First-principles data

Compound  Symmetry  Method  Average interband contribution to Im(ε) in the 800–2500 nm range
SrMgGa2Al  I-4m2  r2SCAN  20